First-principles data

formula  space group  system  theory  remark  result
LaKSiS₄  P2₁/m, no. 11  -1.5% [100] uniaxial strain  PBEsol  -  strain energy per atom 0.684 meV per atom; uniaxial normal stress (compression negative) -0.524 GPa
AlInPSb  Pmm2, no. 25  +1.2% [001] uniaxial strain  PBEsol  -  strain energy per atom 0.657 meV per atom; uniaxial normal stress (compression negative) 0.661 GPa
WC-type NbN  -  (0001) in-plane biaxial strain of +2.25%  SevenNet-0 (machine-learned potential)  -  strain energy per atom 19.26 meV per atom; half-trace of the in-plane stress tensor (compression negative) 11.97 GPa
6H-SiC  -  (10-10) in-plane biaxial strain of +2%  Tersoff (force field)  -  strain energy per atom 13.52 meV per atom; half-trace of the in-plane stress tensor (compression negative) 10.13 GPa
BaNCSCl  P2₁/m, no. 11  +3% [010] uniaxial strain  PET-OMat-S+D3(BJ) (machine-learned potential)  -  strain energy per atom 1.475 meV per atom; uniaxial normal stress (compression negative) 0.716 GPa
ilmenite NaSbO₃  R-3, no. 148  +2.4% biaxial (0001) strain at constant perpendicular cell length  revPBE  -  strain energy per atom 12.31 meV per atom; half-trace of the in-plane stress tensor (compression negative) 5.378 GPa
Se₃Cl₂  P2₁/c, no. 14  +1.2% [100] uniaxial strain  PBE+D3(BJ)  -  strain energy per atom 0.196 meV per atom; uniaxial normal stress (compression negative) 0.239 GPa
Ga₃NO₃  P6₃/m, no. 176  (0001) in-plane biaxial strain of +0.5%  PBEsol  -  strain energy per atom 0.479 meV per atom; half-trace of the in-plane stress tensor (compression negative) 1.361 GPa
CrAuTe₂  P-3m1, no. 164  (11-20) in-plane biaxial strain of +2%  PET-OMat-S (machine-learned potential)  -  strain energy per atom 4.088 meV per atom; half-trace of the in-plane stress tensor (compression negative) 1.368 GPa
AlGaIn₂O₆  P-6m2, no. 187  (11-20) in-plane biaxial strain of +1%  MACE-MPA-0 (machine-learned potential)  -  strain energy per atom 1.839 meV per atom; half-trace of the in-plane stress tensor (compression negative) 2.538 GPa
FeNa₂O₃  Cmc2₁, no. 36  +1% biaxial (001) strain at constant perpendicular cell length  SevenNet-0 (machine-learned potential)  -  strain energy per atom 0.999 meV per atom; half-trace of the in-plane stress tensor (compression negative) 1.066 GPa
Mg2GeO2Se2  Cm  -4.5% uniaxial strain along [010]  PBEsol  -  strain energy per atom 10.84 meV per atom; uniaxial normal stress (compression negative) -3.595 GPa
Ge₃Si  P-4m2, no. 115  +4.5% shear deformation between [100] and [001]  PBE  -  strain energy per atom 8.642 meV per atom; shear stress 2.647 GPa
W₆Ti  Fmmm, no. 69  (001) in-plane biaxial strain of +2.4%  PET-OMAD-S (machine-learned potential)  -  strain energy per atom 21.37 meV per atom; half-trace of the in-plane stress tensor (compression negative) 8.802 GPa
AlCo₈Zr₃  R3m, no. 160  -3.6% [0001] uniaxial strain  EAM (force field)  -  strain energy per atom 11.32 meV per atom; uniaxial normal stress (compression negative) -7.396 GPa
Pt₃Co₃Fe₂  P-4m2, no. 115  (001) in-plane biaxial strain of +0.8%  CHGNet 0.3.0 (machine-learned potential)  -  strain energy per atom 0.266 meV per atom; half-trace of the in-plane stress tensor (compression negative) 0.373 GPa
defect chalcopyrite Ga₂CdTe₄  -  +1.5% [001] uniaxial strain  PBE  -  strain energy per atom 0.477 meV per atom; uniaxial normal stress (compression negative) 0.374 GPa
cubic TiLaO₃  Pm-3m, no. 221  (001) in-plane biaxial strain of -2.4%  optB88-vdW  doubtful  strain energy per atom 16.28 meV per atom
TiSiO₄  Cmmm, no. 65  (001) in-plane biaxial strain of -1%  rigid-ion Morse (force field)  -  strain energy per atom 2.704 meV per atom; half-trace of the in-plane stress tensor (compression negative) -4.717 GPa
Zn2SSe  P3m1  +4.5% uniaxial strain along [11-20], other dimensions held  MACE-MPA-0 (machine-learned potential)  -  strain energy per atom 13.12 meV per atom; uniaxial normal stress (compression negative) 4.065 GPa
beta-MoSi₂  -  (0001) in-plane biaxial strain of +3%  PBE  -  strain energy per atom 27.47 meV per atom; half-trace of the in-plane stress tensor (compression negative) 10.26 GPa
GeSi4C4Sn  P3m1  +0.8% biaxial strain in the (11-20) plane  SevenNet-0 (machine-learned potential)  -  strain energy per atom 1.400 meV per atom; half-trace of the in-plane stress tensor (compression negative) 2.085 GPa
rocksalt GeC  Fm-3m, no. 225  (001) in-plane biaxial strain of -3%  PET-OMat-S (machine-learned potential)  -  strain energy per atom 22.24 meV per atom; half-trace of the in-plane stress tensor (compression negative) -11.68 GPa
Sn₃Sr₂BaO₉  P4/mmm, no. 123  (001) in-plane biaxial strain of -1.6%  PET-OMAD-S+D3(BJ) (machine-learned potential)  -  strain energy per atom 7.868 meV per atom; half-trace of the in-plane stress tensor (compression negative) -6.115 GPa